* Ni-Au compound Ni2Au (space group P-3m1, No. 164): PET-OMat-S (machine-learned potential) (remark: without LO-TO splitting) highest Γ-point phonon frequency 254 1/cm
* barium strontium rhodium hydride (BaSrRhH5) (space group Imm2, No. 44), uniaxial strain ∥ [100]: -2.4%: DD-PBE0 theoretical bandgap energy 1.0 eV